transition-state theory on r2SCAN+rVV10 (no better than guessing on published processes) run on bare TiN(100) versus amorphous Si3N4 with 4.3 NH2 and 4.3 NH per nm², initial uptake of bis(ethylcyclopentadienyl)ruthenium after the inhibitor butanethiol (100 Pa; a layer with a one-molecule gap in each cell wherever it stays), precursor at 10 Pa (remark: this method missed its lab check on sticking probabilities; first steps on ideal surfaces, not a film's selectivity; one patch of a glass that a learned potential made; the slab has a lower form; this approach missed its lab check on selectivity; uptake on Si3N4 is rough; uptake on TiN(100) is rough) finished: log₁₀(r(TiN(100))/r(Si3N4)), T = 150 °C = -7.1, log₁₀(r(TiN(100))/r(Si3N4)), T = 250 °C = -5.7, log₁₀(r(TiN(100))/r(Si3N4)), T = 350 °C = -4.7